Computed values

We ran r2SCAN meta-GGA on an isolated sheet of MoReS3Se (space group P2/m) (4 layers) and found that its DOS within ~0.2 eV of E_F is 0.487 states/eV per atom.

We ran rev-vdW-DF2 on the (001) face of C3Hf2Nb2 (space group C2/m) (5.3 Å film) and found that its DOS within ~0.2 eV of E_F is 0.770 states/eV per atom.

We ran DFT (PBEsol) on the (110) face of Al4Co5Fe (space group P4/mmm) (6.0 Å film) and found that its DOS within ~0.2 eV of E_F is 0.851 states/eV per atom, its spin polarization around the Fermi energy is -18.45 % and its maximum local spin moment is 2.823 Bohr magnetons.

When the (11-20) face of Ag3Cu4 (space group R-3m) (4.1 Å film) is calculated with r2SCAN+SOC (remark: doubtful: the k-mesh, or the interpolation on it, may be too coarse), the DOS within ~0.2 eV of E_F is 0.254 states/eV per atom.

When a film, in (110) orientation, of MgPt2Y (about 7 Å thick, with Al for the outermost Mg) is calculated with HSE06 hybrid DFT, the DOS within ~0.2 eV of E_F is 0.226 states/eV per atom.

We ran DFT (PBEsol) on the (001) face of Au5Cu2 (space group C2/c) (10.9 Å film) (remark: doubtful: the cells may differ in a second way, such as a distortion that only some of them made, so their differences needn't come from the stated change) and found that its DOS within ~0.2 eV of E_F is 0.277 states/eV per atom.

When the (001) face of CoCu3Sn6 (space group P21/c) (9.1 Å film) is calculated with r2SCAN+rVV10, the DOS within ~0.2 eV of E_F is 0.408 states/eV per atom.

When the (100) face of PSe3Sn4 (space group I4/mmm) (14.5 Å film) is calculated with r2SCAN meta-GGA, the DOS within ~0.2 eV of E_F is 0.355 states/eV per atom.

When the (110) face of Al2BaPdPt (space group Cmme) (6.7 Å film) is calculated with DFT (PBEsol) (remark: doubtful), the DOS within ~0.2 eV of E_F is 0.504 states/eV per atom.

When the (100) face of BiIn3Te4 (space group I4/mmm) (6.2 Å film) is calculated with HSE06 hybrid DFT (remark: doubtful), the DOS within ~0.2 eV of E_F is 0.329 states/eV per atom.

We ran r2SCAN meta-GGA on the (10-10) face of GaMgSc (space group P63/mmc) (8.2 Å film) and found that its DOS within ~0.2 eV of E_F is 0.973 states/eV per atom.

We ran r2SCAN+SOC on the (110) face of Cu3Pt2 (space group P42/m) (8.2 Å film) and found that its DOS within ~0.2 eV of E_F is 0.602 states/eV per atom.